At the HSE06+D3 level, GaAgP2S6 (C2, No. 5) shows a calculated band gap of 2.16 eV.

According to r2SCAN meta-GGA, aluminum on the iron site (Al_Fe) in FeMn (P-6m2, No. 187) (1 out of 18) has a density of states within about 0.4 eV of the Fermi level of 1.148 states/eV per atom.

According to MS-B86bl, Cl substituting for S in HfSn3S2Se6 (P2/m) (1 in 4) has a calculated gap between filled and empty levels of 0.000 eV.

At the r²SCAN+rVV10 level, σ-Ni2P2O7 (remark: not the ground state) shows a largest spin moment on one atom of 1.732 μB.

At the HSE06 hybrid DFT level, SnHfO4 (I-4m2, No. 119) shows a calculated widest gap near the Fermi level of 4.898 eV and a calculated gap between filled and empty levels of 4.898 eV.

At the r2SCAN meta-GGA level, Cr substituting for Cu in SrCuF4 (I4/mcm) (1 in 4) shows a lattice constant a of 5.667 Å, a lattice constant c of 10.66 Å, a mean distance from the doped site to its 4 nearest neighbours of 1.947 Å and a change in volume per atom of 0.900 %.

At the HSE06 hybrid DFT level, a neutral O vacancy in antiperovskite Rb3AuO (Pm-3m) (40-atom cell, from the pure elements) (remark: doubtful: it includes the strain energy of another functional's geometry) shows a formation energy of 2.56 eV.

According to DFT (PBEsol), PbSr2Ba2GeS8 (Pm, No. 6) has a formation energy of -1.36 eV per atom.